Simulation summary

crystal  system  method  remark  binding energy relative to interstitial H 5.4 Å into amorphous HfO₂, bound positive, midgap Fermi level of amorphous In₂O₃ [eV]
O vacancy with added H near the amorphous HfO₂/amorphous In₂O₃ interface  2.0 Å into the amorphous HfO2 from interface 1  HSE06  one site in one model; includes a wider rearrangement of the stack; a lower structure may be missing; the passivant doesn't stay bonded at the defect; binding against interstitial H probably comes from the glass's unlike sites, not an attraction; not checked against measurements  0.31